{"formula": "CoSi2", "sg": "Fm-3m", "case": "interstitial Si, in an open site, not as a dumbbell, lowest such form found", "xc": "PBEsol + dilute-defect thermodynamics with r2SCAN vibrations", "remark": "not checked against measurements; the vibrations may not be converged with the k-points", "log10 of the equilibrium defect concentration per lattice site at 400 °C in the stoichiometric crystal": -18.7, "log10 of the equilibrium defect site fraction (per lattice site) at 400 °C, 0.2 at.% Co excess": -20.5, "log10 of the equilibrium defect site fraction (per lattice site) at 400 °C, 0.2 at.% Si excess": -17.4}
{"formula": "a-In2O3", "case": "O atom (bonded to 4 In; 3.15 Å from the defect) at an O vacancy (charge +2; the missing O was bonded to 3 In; nearest metals In at 2.1 Å, In at 2.5 Å, In at 3.3 Å, In at 3.4 Å and In at 3.5 Å)", "xc": "LAK on r2SCAN geometries", "remark": "such values missed their lab check; a learned potential made the glass; includes a lasting rearrangement of the glass", "¹⁷O quadrupolar coupling constant C_Q [MHz]": 2.88}
{"formula": "otherwise H-covered Si(001)-2×1", "case": "reaction NH3(g) → NH2* + H* (dissociative adsorption) at neighbouring atoms of two dimers in one row (bare Si and bare Si), 2.36 nm² cell", "xc": "r2SCAN+rVV10", "ZPE shift of the forward reaction barrier, from the adsorbed state [eV]": -0.18, "ZPE(TS) − ZPE(separated reactants) [eV]": -0.05, "ΔE_ZPE of adsorption, prior to reaction [eV]": 0.13, "zero-point vibrational contribution to the energy of reaction, with the separated reactants as the zero of energy and the product as the final state [eV]": -0.02}
{"formula": "Ag", "sg": "Fm-3m, No. 225", "case": "Cr_Ag defect", "xc": "RPBE", "local magnetic moment of the Cr defect atom, positive when parallel to the cell's total moment [μ_B]": 4.01}
{"formula": "amorphous InGaZnO4", "case": "O atom (bonded to 3 In and 1 Ga; 3.21 Å from the defect) at interstitial H (charge -1; as H on metal; nearest metals Zn at 1.7 Å, In at 1.9 Å, Zn at 2.6 Å, Zn at 3.4 Å and Ga at 3.4 Å)", "xc": "DFT-r2SCAN", "remark": "not checked against measurements; a learned potential made the glass; usually not the lowest form at this charge; without the cell's charged background, about 0.2 eV higher per unit of positive charge; with the core hole its sign may differ", "initial-state O 1s core-level binding energy shift relative to the O average in the defect-free film [eV]": 0.04, "change in the atom's initial-state O 1s binding energy on introducing the defect [eV]": 0.05}
{"formula": "intermediate species in Ge–Si bond rupture through attack of OH⁻ on Ge(SiH3)F2-SiH3 (a molecular model of SiGe) in aqueous medium", "case": "3 further explicit waters, etchant at 1 mol/L, associative path; at this point: adduct", "xc": "ωB97M-V/SMD//B3LYP-D4", "Wiberg bond order between the central Ge and the leaving Si": 0.93, "q_IAO(central Ge) [e]": 0.92, "leaving-silicon IAO charge [e]": 0.40, "Ge-O WBO (newly formed bond)": 0.69}
{"formula": "wurtzite Al0.67Sc0.33N(0001) film sandwiched between two Au(111) electrodes under short-circuit boundary conditions", "case": "single-domain film of 8 cation layers, minority cations ordered in zigzag chains, sharp interfaces, fcc Au electrodes strained to the film lattice", "xc": "r2SCAN+rVV10", "remark": "not checked against measurements; an electrode reconstructed", "normal component of the electric field within the film (negative if directed against the polarisation) [MV/cm]": -4.2}
{"formula": "non-crystalline In–Ga–Zn oxide with [In]:[Ga]:[Zn] = 5:1:3", "case": "O atom (bonded to 2 In and 2 Zn at 1.91 to 2.27 Å), melt-quench model no. 2, without defects", "xc": "DFT-r2SCAN", "remark": "such values missed their lab check; a learned potential made the glass", "¹⁷O quadrupolar coupling constant C_Q [MHz]": 2.04, "electric-field-gradient (EFG) asymmetry η": 0.80}
{"formula": "reaction 2 [Al(CH3)2Cl]2(g) + NiCl2(g) → NiAl(s) + 3 Al(CH3)Cl2(g) + 5 CH3(g)", "xc": "RPBE//rev-vdW-DF2", "remark": "this method missed its lab check, putting depositions too far uphill", "ΔEel for the reaction [eV]": 6.23, "free energy of reaction, ΔGr, at 200 °C and a partial pressure of 1 bar for each gas [eV]": 2.16, "free energy of reaction, ΔGr, at 300 °C and a partial pressure of 1 bar for each gas [eV]": 1.43, "free energy of reaction, ΔGr, at 400 °C and a partial pressure of 1 bar for each gas [eV]": 0.70}
{"formula": "adsorbate-free Ru(0001)", "case": "band of the C-C stretch of CH3 bonded to C (mixed with the skeletal bend at Ru bonded to C and 9 Ru; one mode per cell) at the reacting site before the step Et* + H* → C2H6 (earlier: C2H6 dissociates at a bond to H), lateral cell size 1.0 nm²", "xc": "rev-vdW-DF2", "remark": "such values missed their lab check in r2SCAN+rVV10", "harmonic wavenumber [cm^-1]": 951}
{"formula": "α-AlF3(01-12) (CN = 5 site)", "case": "ligand transfer F* + BCl3 → Cl* + BFCl2, which hands Cl to a top Al atom (originally bonded to 5 F), lateral cell area of 1.92 nm²", "xc": "rev-vdW-DF2//r2SCAN+rVV10", "remark": "not checked against measurements", "reactant adsorption energy before reaction (negative means binding) [eV]": -0.80, "reaction energy to the adsorbed products, referenced to the separated reactants, excluding desorption [eV]": -0.34}
{"formula": "free-standing fluorite-type CeO2 (Fm-3m) nanosheet with (111) faces and 5 cation layers", "case": "F substituted for O at 2 F per O, 1 O replaced per 51 Å² on each face", "xc": "one-shot HSE06 on r2SCAN+rVV10 orbitals and geometries", "remark": "this method missed its lab check; the k-mesh can miss a band edge", "IP (bulk VBM, average of both sides) [eV]": 8.38}
{"formula": "unsupported 8-cation-layer HfO2 (001) slab cleaved from the monoclinic P21/c phase", "case": "adsorbate-free", "xc": "r2SCAN+rVV10", "remark": "not checked against measurements", "effective coordination number in cation layer 1 from the surface, averaged over both faces": 4.9, "effective coordination number in cation layer 2 from the surface, averaged over both faces": 6.4, "effective coordination number in cation layer 3 from the surface, averaged over both faces": 6.6, "effective coordination number in cation layer 4 from the surface, averaged over both faces": 6.7}
{"formula": "Heusler Pd2HfAl", "sg": "Fm-3m, No. 225", "case": "r²SCAN geometry", "xc": "DFT-HSE06", "remark": "the lattice has imaginary phonons at 295 K in one or more functionals", "ρ₀λ product (constant mean free path approximation) [×10⁻¹⁶ Ω m²]": 11.6}
{"formula": "SiCl2 adsorbed on β-Si3N4(0001) with 6.0 NH2 and 6.0 NH per nm²", "case": "coverage 0.67 per nm², intact", "xc": "RPBE-D3//r2SCAN+rVV10", "remark": "not checked against measurements; at best metastable, as a reacted form is lower in r2SCAN+rVV10", "Ead (negative values indicate attraction to the surface) [eV]": -1.54}
{"formula": "hydrogenated a-SiCN containing 39 atom % H (Si36N22C28H54 supercell)", "case": "one He atom", "xc": "transition-state theory on r2SCAN on r2SCAN+rVV10 geometries", "remark": "not checked against measurements; the glass is a bond-switching model; uncertain by an order of magnitude or more; a real film may be far more permeable", "median log10 gas permeability over 5 cells (mol·m⁻¹·s⁻¹·Pa⁻¹, dilute limit, 25 °C)": -15.9, "median log10 gas permeability over 5 cells (mol·m⁻¹·s⁻¹·Pa⁻¹, dilute limit, 200 °C)": -14.8, "median log10 gas permeability over 5 cells (mol·m⁻¹·s⁻¹·Pa⁻¹, dilute limit, 400 °C)": -14.2}